In6AlPAs6 (space group Cm) ((010) plane strained biaxially by -1%) was studied in SevenNet-0+D3(BJ) (machine-learned potential), where its atomic volume equals 26.7 Å³/atom.
SnAsGe2 (space group Pmm2) was studied in LDA, where its average band velocity magnitude at EF equals 9.656 10⁵ m/s.